Computed values

Within r²SCAN, KAlP2O7 (space group P2_1/c) is found to have a bulk over shear modulus of 1.36, a longitudinal sound speed of 6.89 km/s, a transverse sound speed of 4.20 km/s, a mean sound speed of 4.64 km/s, a Debye temperature of 596 K and a minimum lattice thermal conductivity of 1.6 W/(m K).
Within r²SCAN, Cs2Mg(SeO3)2 (space group R-3m) is found to have an electron mass (in the ab plane) of 2.1 m_e and an electron mass (along c) of 5.4 m_e.
Within r²SCAN, Hf6CoSi2 (space group P-62m) is found to have an interband ε2 (0.5 eV) of 66, an interband ε2 (0.75 eV) of 35, an interband ε2 (1 eV) of 27, an interband ε2 (1.25 eV) of 22, an interband ε2 (1.5 eV) of 25 and an interband ε2 (2 eV) of 20.
Within r²SCAN+rVV10, Ge(SO4)2 (space group C2/c) is found to have a bulk modulus of 20 GPa.
Na2Hg2IrO6 (space group C2/m) was studied in r²SCAN, where its sizes of spin moments (with spin-orbit coupling, Ir) equals 0.92 μB.
Within r²SCAN, HfNiAl3 (space group Pnma) is found to have an interband ε2 (0.5 eV) of 59, an interband ε2 (0.75 eV) of 36, an interband ε2 (1 eV) of 28, an interband ε2 (1.25 eV) of 30, an interband ε2 (1.5 eV) of 27 and an interband ε2 (2 eV) of 22.
Within HSE06, K3CoBr5 (space group I4/mcm) is found to have a sizes of the largest moments within atomic spheres (Co) of 2.60 μB.
Within r²SCAN+rVV10, YInBi (space group I4/mmm) is found to have an absorption of a small sphere in water (400 to 700 nm) of 15 μm²/μm³ and an absorption of a small sphere in water (700 to 1350 nm) of 4.4 μm²/μm³.
AgGaP2S6 (space group Pbca) was studied in r²SCAN+rVV10, where its field gradient Vzz (Ag) equals -6.38 ×10²¹ V/m², its field gradient's asymmetry (Ag) equals 0.83, its field gradient Vzz (Ga) equals -3.38 ×10²¹ V/m², its field gradient's asymmetry (Ga) equals 0.63, its quadrupole coupling size (Ga) equals 14.0 MHz and its highest NQR line (Ga) equals 7.44 MHz.
Within r²SCAN, Ca2Ir2Zn3Al (space group Cm) is found to have a volume of 19.3 Å³ per atom.
Within r²SCAN, Na2InCrS4 (space group P2/m) is found to have an electrons per atom (filled shells, In 5s) of 0.9, a band centre from the valence band top (filled shells, In 5s) of -6.07 eV, an electrons per atom (filled shells, In 5p) of 1.6, an electrons per atom (filled shells, Cr 3d) of 4.6, a band centre from the valence band top (filled shells, Cr 3d) of -1.82 eV and an electrons per atom (filled shells, S 3p) of 4.9.
Within r²SCAN, Sr2CaMg2 (space group P4/mbm) is found to have a formation energy of -0.01 eV per atom.